1. HfTiIr₂ [Pmma], periodic 4/4 multilayer: DFT-r2SCAN Ti–neighbour distance averaged over the 12 closest atoms 2.804 angstrom
2. Ti₃Nb₃Si₂ [P2₁/m], periodic 2/2 multilayer: DFT-r2SCAN Ti–neighbour distance averaged over the 12 closest atoms 2.845 angstrom, Nb–neighbour distance averaged over the 12 closest atoms 2.870 angstrom
3. Zr₂Ti₂Ag [Cmmm], periodic 1/1 multilayer: DFT-r2SCAN Ti–neighbour distance averaged over the 12 closest atoms 3.031 angstrom